Computed values

RPBE on PBEsol geometries predicts that the prismatic ⟨a⟩ edge dislocation in Ti (P63/mmc) (Burgers vector 1/3⟨11-20⟩, line along [0001], glide plane (1-100), dipole array with cores 23 Å apart) (remark: not checked against measurements) has a line energy (core and elastic parts) of 0.689 eV/Å.
HSE06 on r2SCAN geometries gives the mixed threading dislocation in AlN (P6_3mc, #186) (b = 1/3⟨11-23⟩, line direction [0001], slip plane (1-100), lowest-energy core found, dislocation dipole with 17 Å core separation) (remark: not checked against measurements; a split core, whose energy depends on the cell; the lowest core is split in two, so its energy depends on the cell) a line energy (core and elastic parts, mean of two unlike cores) of 4.265 eV/Å.
HSE06 on r2SCAN geometries predicts that the full screw dislocation in InAs (F-43m, #216) (Burgers vector b = 1/2⟨110⟩, ξ = ⟨110⟩, lowest-energy core configuration among those tried, dipole supercell, d_core–core = 21 Å) (remark: not checked against measurements; a split core, whose energy depends on the cell; the lowest core is split in two, so its energy depends on the cell) has a line energy (core and elastic parts) of 0.599 eV/Å.
r2SCAN on PBEsol geometries predicts that the edge dislocation with Burgers vector 1/2⟨110⟩ in Al (Fm-3m, #225) (1/2⟨110⟩(111) slip system, dislocation line along ⟨112⟩, dipole array with a core–core distance of 25 Å) (remark: not checked against measurements) has a line energy (core and elastic parts) of 0.533 eV/Å.
r2SCAN on PBEsol geometries predicts that the edge dislocation with Burgers vector 1/2⟨111⟩ in W (Im-3m, #229) (1/2⟨111⟩(110) slip system, dislocation line along ⟨112⟩, dipole array with a core–core distance of 24 Å) (remark: not checked against measurements) has a line energy (core and elastic parts) of 2.230 eV/Å.
dielectric-dependent r2SCAN hybrid on r2SCAN geometries predicts that the perfect screw dislocation in ZnTe (F-43m) (Burgers vector 1/2⟨110⟩, line along ⟨110⟩, lowest core structure found, dipole array with cores 21 Å apart) (remark: not checked against measurements) has a line energy (core and elastic parts) of 0.531 eV/Å.
LAK on r2SCAN geometries gives the edge-type threading dislocation in InN (P6_3mc, #186) (Burgers vector 1/3⟨11-20⟩, line along [0001], glide plane (1-100), core structure: 4 ring, dipole array with cores 20 Å apart) (remark: not checked against measurements; the cell has little or no gap, so it may not be converged) a line energy (core and elastic parts) of 1.712 eV/Å.
RPBE on PBEsol geometries gives the 1/2⟨111⟩ dislocation of screw character in Nb (Im-3m, #229) (b = 1/2⟨111⟩, line direction ⟨111⟩, dislocation dipole array with core separation 24 Å) (remark: not checked against measurements) a line energy (core and elastic parts) of 0.375 eV/Å.
dielectric-dependent r2SCAN hybrid on r2SCAN geometries predicts that the full screw dislocation in BAs (F-43m, #216) (Burgers vector 1/2⟨110⟩, line along ⟨110⟩, core structure: glide set, reconstructed with a double period, dipole array with cores 17 Å apart) (remark: not checked against measurements) has a line energy (core and elastic parts) of 1.511 eV/Å.
RPBE on PBEsol geometries gives the 1/2⟨111⟩ dislocation of screw character in V (Im-3m, #229) (b = 1/2⟨111⟩, line direction ⟨111⟩, dislocation dipole array with core separation 22 Å) (remark: not checked against measurements) a line energy (core and elastic parts) of 0.369 eV/Å.
HSE06 on r2SCAN geometries gives 90° Shockley partials in CdTe (F-43m, #216) (Burgers vector 1/6⟨112⟩, line along ⟨110⟩, glide plane (111), core structure: glide set, unreconstructed, dipole array with cores 22 Å apart) (remark: not checked against measurements; the cell has little or no gap, so it may not be converged) a line energy (core, elastic and stacking fault parts, mean of the Cd and Te cores) of 0.355 eV/Å.
dielectric-dependent r2SCAN hybrid on r2SCAN geometries predicts that the basal Shockley partial with an angle of 90° between its Burgers vector and line direction in ZnO (P6_3mc, #186) (Burgers vector 1/3⟨1-100⟩, line along ⟨11-20⟩, glide plane (0001), core structure: glide set, unreconstructed, dipole array with cores 15 Å apart) (remark: not checked against measurements; the cell has little or no gap, so it may not be converged; an electronic state is unsure) has a line energy (core, elastic and stacking fault parts, mean of the O and Zn cores) of 0.857 eV/Å.
dielectric-dependent r2SCAN hybrid on r2SCAN geometries predicts that the full screw dislocation in C (Fd-3m, #227) (Burgers vector b = 1/2⟨110⟩, ξ = ⟨110⟩, lowest-energy core configuration among those tried, dipole supercell, d_core–core = 10 Å) (remark: not checked against measurements; a split core, whose energy depends on the cell; the lowest structure's cores lie off even spacing, which raises its energy a little) has a line energy (core and elastic parts) of 3.227 eV/Å.
dielectric-dependent r2SCAN hybrid on r2SCAN geometries gives the undissociated 60° dislocation in BP (F-43m, #216) (Burgers vector 1/2⟨110⟩, line along ⟨110⟩, glide plane (111), core structure: glide set, with a 5/7 ring and a single period, dipole array with cores 16 Å apart) (remark: not checked against measurements; the cell has little or no gap, so it may not be converged; an electronic state is unsure) a line energy (core and elastic parts, mean of the B and P cores) of 2.132 eV/Å.
HSE06 on r2SCAN geometries gives the interstitial-type Frank partial dislocation in AlP (F-43m, #216) (partial with b = 1/3⟨111⟩ bounding a (111) stacking fault, ξ ∥ ⟨110⟩, lowest-energy core of those found, dipole supercell with cores 19 Å apart) (remark: not checked against measurements) a line energy (core, elastic and stacking fault parts, mean of the Al and P cores) of 1.188 eV/Å.
dielectric-dependent r2SCAN hybrid on r2SCAN geometries predicts that the full screw dislocation in SiC (F-43m, #216) (Burgers vector 1/2⟨110⟩, line along ⟨110⟩, core structure: glide set, reconstructed with a double period, dipole array with cores 15 Å apart) (remark: not checked against measurements) has a line energy (core and elastic parts) of 2.067 eV/Å.
HSE06 on r2SCAN geometries gives the undissociated 60° dislocation in ZnS (F-43m, #216) (dislocation with b = 1/2⟨110⟩ lying along ⟨110⟩ in the (111) slip plane, lowest-lying core structure located, periodic dipole model, 18 Å between cores) (remark: not checked against measurements; a split core, whose energy depends on the cell) a line energy (core and elastic parts, mean of the S and Zn cores) of 0.944 eV/Å.
r2SCAN on PBEsol geometries predicts that 60° dislocations with b = 1/2⟨110⟩ in Pt (Fm-3m, #225) (1/2⟨110⟩(111) slip system, dislocation line along ⟨110⟩, dipole array with a core–core distance of 22 Å) (remark: not checked against measurements) has a line energy (core and elastic parts) of 0.727 eV/Å.
r²SCAN gives the undissociated 60° dislocation in Ge (Fd-3m, #227) (Burgers vector 1/2⟨110⟩, line along ⟨110⟩, glide plane (111), core structure: shuffle set, reconstructed, split or spread over 6 Å, dipole array with cores 18 Å apart) (remark: not checked against measurements; the cell has little or no gap, so it may not be converged; a split core, whose energy depends on the cell) a line energy (core and elastic parts) of 0.968 eV/Å.
r2SCAN on PBEsol geometries gives the 1/2⟨111⟩ screw dislocation in Ta (Im-3m) (Burgers vector 1/2⟨111⟩, line along ⟨111⟩, dipole array with cores 25 Å apart) (remark: not checked against measurements) a line energy (core and elastic parts) of 0.614 eV/Å.
RPBE on PBEsol geometries gives the edge dislocation with Burgers vector 1/2⟨110⟩ in Ir (Fm-3m, #225) (1/2⟨110⟩(111) slip system, dislocation line along ⟨112⟩, dipole array with a core–core distance of 24 Å) (remark: not checked against measurements) a line energy (core and elastic parts) of 1.954 eV/Å.
HSE06 on r2SCAN geometries predicts that the negative Frank partial dislocation in GaSb (F-43m, #216) (partial with b = 1/3⟨111⟩ bounding a (111) stacking fault, ξ ∥ ⟨110⟩, lowest-energy core of those found, dipole supercell with cores 18 Å apart) (remark: not checked against measurements; a split core, whose energy depends on the cell) has a line energy (core, elastic and stacking fault parts, mean of the Ga and Sb cores) of 0.699 eV/Å.
dielectric-dependent r2SCAN hybrid on r2SCAN geometries gives the mixed threading dislocation in GaN (P6_3mc, #186) (b = 1/3⟨11-23⟩, line direction [0001], slip plane (1-100), lowest-energy core found, dislocation dipole with 17 Å core separation) (remark: not checked against measurements; a split core, whose energy depends on the cell; the lowest core is split in two, so its energy depends on the cell) a line energy (core and elastic parts) of 3.921 eV/Å.